Q: What does r2SCAN meta-GGA give for chalcopyrite CuFeSe₂?
A: The maximum local magnetic moment is 3.43 μ_B, the saturation magnetization is 0.00 T and the energy change from FM to the most stable non-FM ordering is -344 meV per magnetic atom.

Task: estimate the r2SCAN meta-GGA result for hexagonal MnNiAs [P6₃mc].
Answer: maximum local magnetic moment 3.91 μ_B, saturation magnetization 1.13 T, abs((N_↑ − N_↓)/(N_↑ + N_↓)) at EF 57 % and energy change from FM to the most stable non-FM ordering 67 meV per magnetic atom

Task: estimate the r2SCAN+U result for monoclinic Na₄CuO₃ [Cm].
Answer: maximum local magnetic moment 0.49 μ_B, saturation magnetization 0.00 T and energy change from FM to the most stable non-FM ordering -3 meV per magnetic atom

Task: estimate the r2SCAN+rVV10 result for orthorhombic Rb₂SrMn₄P₄ [Amm2].
Answer: maximum local magnetic moment 3.80 μ_B, saturation magnetization 0.00 T and energy change from FM to the most stable non-FM ordering -485 meV per magnetic atom

Q: What does r2SCAN meta-GGA give for tetragonal SrNbO₂ [I4/mmm]?
A: The maximum local magnetic moment is 0.31 μ_B.

Q: What does DFT (PBEsol) give for cubic Ca₆GaGeN₂ [Fm3̄m]?
A: The maximum local magnetic moment is 0.56 μ_B, the saturation magnetization is 0.00 T, the abs((N_↑ − N_↓)/(N_↑ + N_↓)) at EF is 0.00 % and the energy change from FM to the most stable non-FM ordering is -39 meV per magnetic atom.

Task: estimate the r2SCAN+rVV10 result for triclinic Cu₂Fe₂WS₅ [P1̄].
Answer: maximum local magnetic moment 3.06 μ_B, saturation magnetization 0.00 T, abs((N_↑ − N_↓)/(N_↑ + N_↓)) at EF 0.00 % and energy change from FM to the most stable non-FM ordering -103 meV per magnetic atom

Q: What does r2SCAN+rVV10 give for NH4CrCl3 [Cc]?
A: The maximum local magnetic moment is 3.41 μ_B, the saturation magnetization is 0.00 T and the energy change from FM to the most stable non-FM ordering is -29.9 meV per magnetic atom.

Q: What does r2SCAN+U give for MgNiMnO4 [C2/c]?
A: The maximum local magnetic moment is 2.66 μ_B, the saturation magnetization is 0.00 T and the energy change from FM to the most stable non-FM ordering is -28 meV per magnetic atom.

Q: What does r2SCAN meta-GGA give for rhombohedral YMgRu₃Zn [R3m] (remark: the magnetic order is undecided)?
A: The maximum local magnetic moment is 0.69 μ_B, the saturation magnetization is 0.22 T, the abs((N_↑ − N_↓)/(N_↑ + N_↓)) at EF is 31 % and the energy change from FM to the most stable non-FM ordering is 1 meV per magnetic atom.

Q: What does r2SCAN meta-GGA give for monoclinic SrGeRuO₅ [C2/c]?
A: The maximum local magnetic moment is 0.83 μ_B, the saturation magnetization is 0.00 T and the energy change from FM to the most stable non-FM ordering is -165 meV per magnetic atom.

Task: estimate the r2SCAN+rVV10 result for monoclinic Mn₂GeTaSe₆ [Pm] (remark: the magnetic order is undecided).
Answer: maximum local magnetic moment 4.34 μ_B, saturation magnetization 0.06 T, abs((N_↑ − N_↓)/(N_↑ + N_↓)) at EF 26 % and energy change from FM to the most stable non-FM ordering -59 meV per magnetic atom

Q: What does HSE06 hybrid DFT give for trigonal PbRu₂O₆ [P3̄1m]?
A: The maximum local magnetic moment is 1.52 μ_B, the saturation magnetization is 0.00 T and the energy change from FM to the most stable non-FM ordering is -181 meV per magnetic atom.

Q: What does r2SCAN+U give for monoclinic CuMn₃F₈ [C2/m]?
A: The maximum local magnetic moment is 4.19 μ_B, the saturation magnetization is 1.09 T and the energy change from FM to the most stable non-FM ordering is -38 meV per magnetic atom.

Q: What does r2SCAN meta-GGA give for monoclinic NiAlO₂ [C2/m]?
A: The maximum local magnetic moment is 0.85 μ_B, the saturation magnetization is 0.00 T and the energy change from FM to the most stable non-FM ordering is -18 meV per magnetic atom.

Q: What does r2SCAN meta-GGA give for orthorhombic NbMnAuSnSi [Cmc2₁] (remark: the magnetic order is undecided)?
A: The maximum local magnetic moment is 3.88 μ_B, the saturation magnetization is 0.49 T, the abs((N_↑ − N_↓)/(N_↑ + N_↓)) at EF is 40 % and the energy change from FM to the most stable non-FM ordering is 1 meV per magnetic atom.

Task: estimate the r2SCAN+U result for monoclinic CuCrTiO₄ [P2₁].
Answer: maximum local magnetic moment 2.41 μ_B, saturation magnetization 0.00 T and energy change from FM to the most stable non-FM ordering -11 meV per magnetic atom

Task: estimate the r2SCAN+U result for rhombohedral VMoO₃ [R3̄].
Answer: maximum local magnetic moment 1.65 μ_B and saturation magnetization 0.00 T

Task: estimate the r2SCAN+U result for monoclinic NiCr₂ZrO₆ [P2/c].
Answer: maximum local magnetic moment 2.40 μ_B, saturation magnetization 0.00 T and energy change from FM to the most stable non-FM ordering -36 meV per magnetic atom

Task: estimate the r2SCAN+U result for triclinic GaTi₃O₆ [P1̄] (remark: the magnetic order is undecided).
Answer: maximum local magnetic moment 0.55 μ_B, saturation magnetization 0.12 T, abs((N_↑ − N_↓)/(N_↑ + N_↓)) at EF 72 % and energy change from FM to the most stable non-FM ordering 1 meV per magnetic atom

Task: estimate the r2SCAN meta-GGA result for tetragonal CaV₄CoInSi [I4/mmm] (remark: the magnetic order is undecided).
Answer: maximum local magnetic moment 0.39 μ_B, saturation magnetization 0.01 T, abs((N_↑ − N_↓)/(N_↑ + N_↓)) at EF 6 % and energy change from FM to the most stable non-FM ordering 0.0 meV per magnetic atom

Task: estimate the r2SCAN meta-GGA result for tetragonal TiNb₅Mn₉Sn₄Ge [I4̄].
Answer: maximum local magnetic moment 3.44 μ_B, saturation magnetization 0.91 T, abs((N_↑ − N_↓)/(N_↑ + N_↓)) at EF 17 % and energy change from FM to the most stable non-FM ordering 68 meV per magnetic atom

Q: What does r2SCAN+U give for monoclinic CrRh₃O₆ [P2/c]?
A: The maximum local magnetic moment is 2.42 μ_B, the saturation magnetization is 0.00 T and the energy change from FM to the most stable non-FM ordering is -20 meV per magnetic atom.

Q: What does r2SCAN meta-GGA give for orthorhombic Y₂Si [Amm2] (remark: the magnetic order is undecided)?
A: The maximum local magnetic moment is 0.17 μ_B, the saturation magnetization is 0.08 T, the abs((N_↑ − N_↓)/(N_↑ + N_↓)) at EF is 23 % and the energy change from FM to the most stable non-FM ordering is 0.0 meV per magnetic atom.

Task: estimate the r2SCAN+U+rVV10 result for rhombohedral CoNbF₆ [R3̄] (remark: the magnetic order is undecided).
Answer: maximum local magnetic moment 2.62 μ_B, saturation magnetization 0.00 T and energy change from FM to the most stable non-FM ordering -1 meV per magnetic atom

Task: estimate the r2SCAN meta-GGA result for trigonal ZrNb₃Fe₈ [P3̄m1].
Answer: maximum local magnetic moment 2.60 μ_B, saturation magnetization 1.17 T, abs((N_↑ − N_↓)/(N_↑ + N_↓)) at EF 29 % and energy change from FM to the most stable non-FM ordering 9 meV per magnetic atom

Task: estimate the r2SCAN+rVV10 result for monoclinic Nb₂Se₅ [P2₁/m] (remark: the magnetic order is undecided).
Answer: maximum local magnetic moment 0.54 μ_B, saturation magnetization 0.06 T, abs((N_↑ − N_↓)/(N_↑ + N_↓)) at EF 51 % and energy change from FM to the most stable non-FM ordering 0.0 meV per magnetic atom

Q: What does r2SCAN meta-GGA give for orthorhombic FeNiSbAs [Pmn2₁]?
A: The maximum local magnetic moment is 2.09 μ_B, the saturation magnetization is 0.32 T, the abs((N_↑ − N_↓)/(N_↑ + N_↓)) at EF is 28 % and the energy change from FM to the most stable non-FM ordering is 4 meV per magnetic atom.

Q: What does r2SCAN meta-GGA give for orthorhombic Ta₃CoB₄ [Pnma]?
A: The maximum local magnetic moment is 1.18 μ_B, the saturation magnetization is 0.00 T, the abs((N_↑ − N_↓)/(N_↑ + N_↓)) at EF is 0.00 % and the energy change from FM to the most stable non-FM ordering is -4 meV per magnetic atom.

Q: What does r2SCAN meta-GGA give for rhombohedral Pb₂ScOsO₆ [R3]?
A: The maximum local magnetic moment is 1.35 μ_B, the saturation magnetization is 0.00 T and the energy change from FM to the most stable non-FM ordering is -31 meV per magnetic atom.

Task: estimate the r2SCAN meta-GGA result for V2Cr2GaAl [P3m1].
Answer: maximum local magnetic moment 2.79 μ_B, saturation magnetization 0.26 T and abs((N_↑ − N_↓)/(N_↑ + N_↓)) at EF 38 %

Q: What does r2SCAN+U+rVV10 give for monoclinic AgFeO(SeO₃) [P2₁/c]?
A: The maximum local magnetic moment is 3.90 μ_B, the saturation magnetization is 0.00 T and the energy change from FM to the most stable non-FM ordering is -99.6 meV per magnetic atom.